First-principles data

Calculations on germanium substituting for hafnium in ordered Hf0.5Zr0.5O2 (space group Cmmm, orthorhombic) with DFT-r2SCAN yield a number of unpaired electrons (q = +1) of 1, a number of unpaired electrons (q = 0) of 0.0 and a number of unpaired electrons (q = -2) of 0.0. With DFT-r2SCAN, we obtain for a palladium interstitial in ferroelectric orthorhombic HfO2 (remark: the spin is unsure; a lower state may be missing) a number of unpaired electrons (q = -4) of 0.0, an on-site magnetic moment of Pd in the +1 charge state, integrated over the PAW sphere of 0.62 Bohr magnetons and an on-site magnetic moment of Pd in the -3 charge state, integrated over the PAW sphere of 0.08 Bohr magnetons. With DFT-r2SCAN, we obtain for Mn on Al's site in InAl7N8 (space group Cm) (an ordered alloy, on the 4b site with 4 N neighbours at a mean 1.90 Å) a number of unpaired electrons (q = +2) of 2, a number of unpaired electrons (q = +1) of 3, a number of unpaired electrons (q = 0) of 4, a number of unpaired electrons (q = -1) of 5, an on-site magnetic moment of Mn in the +2 charge state, integrated over the PAW sphere of 1.97 Bohr magnetons and an on-site magnetic moment of Mn in the +1 charge state, integrated over the PAW sphere of 2.85 Bohr magnetons. Calculations on molybdenum substituting for zirconium in polar orthorhombic ZrO2 with DFT-r2SCAN (remark: the spin is unsure) yield a number of unpaired electrons (q = +2) of 0.0, a number of unpaired electrons (q = +1) of 1, a number of unpaired electrons (q = 0) of 2, a number of unpaired electrons (q = -1) of 3, a number of unpaired electrons (q = -2) of 2 and a number of unpaired electrons (q = -3) of 1. With DFT-r2SCAN, we obtain for tin substituting for titanium in ordered PbZr0.5Ti0.5O3 (space group R3m, rhombohedral) a number of unpaired electrons (q = +1) of 1 and a number of unpaired electrons (q = 0) of 0.0. With DFT-r2SCAN, we obtain for iron substituting for silicon in 3C-SiC (space group F-43m, cubic) a number of unpaired electrons (q = +2) of 2, a number of unpaired electrons (q = -1) of 5, an on-site magnetic moment of Fe in the +2 charge state, integrated over the PAW sphere of 2.03 Bohr magnetons and an on-site magnetic moment of Fe in the -1 charge state, integrated over the PAW sphere of 3.63 Bohr magnetons. With r2SCAN+rVV10, we obtain for a molybdenum interstitial in ordered InAs0.25P0.75 (space group P-43m, cubic) (an ordered alloy) (remark: the spin is unsure; a lower state may be missing) a number of unpaired electrons (q = +4) of 2, a number of unpaired electrons (q = +3) of 3, a number of unpaired electrons (q = +2) of 2, a number of unpaired electrons (q = +1) of 1, a number of unpaired electrons (q = 0) of 4 and an on-site magnetic moment of Mo in the +4 charge state, integrated over the PAW sphere of 1.53 Bohr magnetons. With DFT-r2SCAN, we obtain for silicon substituting for oxygen in alpha-Al2O3 a number of unpaired electrons (q = -2) of 0.0, an on-site magnetic moment of Si in the +3 charge state, integrated over the PAW sphere of 0.27 Bohr magnetons, an on-site magnetic moment of Si in the +1 charge state, integrated over the PAW sphere of 0.26 Bohr magnetons and an on-site magnetic moment of Si in the -1 charge state, integrated over the PAW sphere of 0.26 Bohr magnetons. With DFT-r2SCAN, we obtain for a chromium interstitial in zincblende CdS (space group F-43m, cubic) (remark: a lower state may be missing) a number of unpaired electrons (q = +3) of 3, a number of unpaired electrons (q = +2) of 4, a number of unpaired electrons (q = +1) of 5, an on-site magnetic moment of Cr in the +3 charge state, integrated over the PAW sphere of 2.72 Bohr magnetons, an on-site magnetic moment of Cr in the +2 charge state, integrated over the PAW sphere of 3.31 Bohr magnetons and an on-site magnetic moment of Cr in the +1 charge state, integrated over the PAW sphere of 3.74 Bohr magnetons. With r2SCAN+rVV10, we obtain for a tantalum interstitial in GaSb (remark: the spin is unsure; a lower state may be missing) a number of unpaired electrons (q = +2) of 3, a number of unpaired electrons (q = 0) of 1, an on-site magnetic moment of Ta in the +2 charge state, integrated over the PAW sphere of 1.41 Bohr magnetons and an on-site magnetic moment of Ta in the 0 charge state, integrated over the PAW sphere of 0.44 Bohr magnetons. With r2SCAN+rVV10, we obtain for aluminum substituting for molybdenum in molybdenite (MoS2) (space group P63/mmc, hexagonal) (remark: the spin is unsure; a lower state may be missing) a number of unpaired electrons (q = -2) of 1, a number of unpaired electrons (q = -3) of 0.0 and an on-site magnetic moment of Al in the -2 charge state, integrated over the PAW sphere of 0.00 Bohr magnetons. Calculations on interstitial F in β-Ga2O3 (space group C2/m) with DFT-r2SCAN (remark: the spin is unsure; a lower state may be missing; the guest may have taken a host atom's site) yield a number of unpaired electrons (q = +3) of 0.0, a number of unpaired electrons (q = +2) of 1, a number of unpaired electrons (q = +1) of 0.0 and an on-site magnetic moment of F in the +2 charge state, integrated over the PAW sphere of 0.01 Bohr magnetons.